DFT results

formula, space group, system, method, remark, result
MgSiN₂ (010) (Pna2₁) covered by NiS (112̄0) (R3m), -, -, r2SCAN+rVV10, -, shortest distance across 1.70 Å; interface dipole 0.69 eV
monoclinic Cr₂NiIr₂, C2/m, -, r2SCAN+SOC, -, "orbital moments (spins along [0.62 0 1], Cr) 0.042 μB; orbital moments (spins along [0.62 0 1], Ir) 0.038 μB; orbital moments (spins along [1 0 −0.61], Cr) 0.046 μB; orbital moments (spins along [1 0 −0.61], Ir) -0.012 μB"
P42/n Zr3Ge(100) on I41md NbAs(001), -, -, r2SCAN+rVV10, -, contact potential -1.04 eV
tetragonal LaTiPt₂Zn, I4̄m2, -, r2SCAN, -, Curie temperature 15 K; mean field temperature 26 K; Curie Weiss temperature 26 K
PuOs3B2, P6/mmm, -, r2SCAN, -, field gradient Vzz (Os) 18.6 ×10²¹ V/m²; field gradient's asymmetry (Os) 0.45; quadrupole coupling size (Os) 387 MHz; highest NQR line (Os) 200 MHz
rhombohedral Na₅AuSb₂, R3̄m, -, r2SCAN+rVV10, -, field gradient Vzz (Au) -52.4 ×10²¹ V/m²; field gradient's asymmetry (Au) 0.00; quadrupole coupling size (Au) 693 MHz; highest NQR line (Au) 346 MHz
tetragonal Mn₂PdAu₉, P4/mmm, -, r2SCAN+SOC, -, magnetic anisotropy constant -0.45 MJ/m³; magnetic anisotropy energy -0.29 meV per magnetic atom
Y2CoIrAl, Imm2, -, r2SCAN+SOC, -, "orbital moments (spins along c, Ir) 0.018 μB; orbital moments (spins along c, Al) -0.007 μB"
monoclinic Sr₈InSn₂, C2/m, -, r2SCAN, -, field gradient Vzz (In) 8.25 ×10²¹ V/m²; field gradient's asymmetry (In) 0.49; quadrupole coupling size (In) 154 MHz; highest NQR line (In) 25.2 MHz; field gradient Vzz (Sn) -2.97 ×10²¹ V/m²; field gradient's asymmetry (Sn) 0.54
monoclinic K₃CeCd₂O₆, C2/m, -, r2SCAN, -, site moments (Ce) -0.03 μB; site moments (Cd) 0.05 μB
tetragonal LaCuOSe, P4/nmm, mobile electrons, HSE06+SOC, -, "highest power factor over relaxation time (with a coefficient of at least 100 microvolt per K, 600 K) 22 ×10¹⁰ W/(m K² s)"
orthorhombic CuAu₃F₉, C222₁, -, r2SCAN shifted to the HSE06 gap, -, direct absorption at 589 nm 4.0 per μm
Mg₂GeO₄ (110) (Fd3̄m) covered by Co₂FeAl (110) (Fm3̄m), -, -, r2SCAN+rVV10, this method failed a lab check: work of separation, work of separation 1.59 J/m²
InSb (111)A (F4̄3m) covered by LaRu₂ (111) (Fd3̄m), -, -, r2SCAN+rVV10, this method failed a lab check: work of separation, work of separation 2.05 J/m²
hexagonal CaAu₂, P6/mmm, -, r2SCAN, -, daylight through a 10 nm film 42 %
tetragonal KAgO, I4/mmm, "K-site Ba (BaK), in the growth that favours it most", r2SCAN with HSE06 band edges, further charges may be stable, formation energy with Fermi level at valence band top (charge +1) -0.91 eV
triclinic Sm₃Os₂O₁₀, P1̄, -, r2SCAN, -, field gradient Vzz (Os) -17.4 ×10²¹ V/m²; field gradient's asymmetry (Os) 0.80; quadrupole coupling size (Os) 361 MHz; highest NQR line (Os) 199 MHz
monoclinic In₅Sn₂, C2/m, -, r2SCAN, -, energy above hull 77 meV/atom
tetragonal Rh₂UO₆, P4₂/mnm, -, HSE06+SOC, "The electrons are so heavy that they may hop rather than move in bands, which the calculation assumes", "undoped conductivity over relaxation time (a, 900 K) 0.00012 ×10¹⁸ per Ω m s; undoped conductivity over relaxation time (c, 900 K) 0.00011 ×10¹⁸ per Ω m s"
YFeNiGe2, I-4m2, -, r2SCAN+SOC, -, "orbital moments (spins along c, Fe) 0.052 μB; orbital moments (spins along [1 −1 0], Fe) 0.065 μB"
rhombohedral Cs₂Pa₃OsO₁₂, R3̄m, Os-189 Moessbauer spectrometry, r2SCAN, -, quadrupole coupling (Os) 17.44 mm/s; field gradient Vzz (Os) 24.5 ×10²¹ V/m²; field gradient's asymmetry (Os) 0.95
orthorhombic K₂La(NO₃)₅·2H₂O, Fdd2, -, r2SCAN, -, rms displacement along one axis at 0 K (K) 0.068 Å; rms displacement along one axis at 0 K (La) 0.039 Å; rms displacement along one axis at 0 K (N) 0.062 Å; rms displacement along one axis at 0 K (H) 0.147 Å; rms displacement along one axis at 0 K (O) 0.077 Å
monoclinic LaCeCu₂O₂Te₂, Pm, -, r2SCAN, -, nearest neighbours (Ce–O) 2.35 Å; nearest neighbours (La–O) 2.40 Å; nearest neighbours (Cu–Te) 2.62 Å
xenotime YbPO₄, -, -, r2SCAN+D3, -, net magnetic moment 0.2 μB/atom
CuScZrS4, Imma, -, r2SCAN, -, vibrational free energy (298 K) -2 meV/atom
cubic NbCoRhZn, F4̄3m, -, r2SCAN+SOC, -, "orbital moments (spins along c, Rh) 0.016 μB; orbital moments (spins along a, Rh) 0.008 μB"
RbBS3, P21/c, -, r2SCAN shifted to the HSE06 gap, -, onset of direct absorption at 10 per μm 4.69 eV; efficiency of an ideal solar cell 0.5 μm thick by direct absorption 0.5 %
Zr2Mn3Ge, C2/m, -, r2SCAN, -, nearest neighbours (Zr–Ge) 3.00 Å
rhombohedral LuCoO₂, R3̄m, -, r2SCAN+U shifted to the HSE06 gap, -, direct absorption at 589 nm 4.7 per μm
orthorhombic Ca₄Ti₃O₁₀, Pbca, mobile electrons, r2SCAN+SOC, -, Seebeck coefficient at 900 K (doping 1e+18 per cm³) -702 μV/K; Seebeck coefficient at 900 K (doping 1e+19 per cm³) -504 μV/K; Seebeck coefficient at 900 K (doping 1e+20 per cm³) -308 μV/K; Seebeck coefficient at 900 K (doping 1e+21 per cm³) -136 μV/K
tetragonal Ti₂CrNi, P4/mmm, -, r2SCAN+SOC, -, "orbital moments (spins along c, Cr) -0.007 μB; orbital moments (spins along a, Cr) -0.004 μB"
hexagonal Pt₃Tl₂, P6₃/mmc, -, r2SCAN, -, field gradient Vzz (Pt) -13.4 ×10²¹ V/m²; field gradient's asymmetry (Pt) 0.67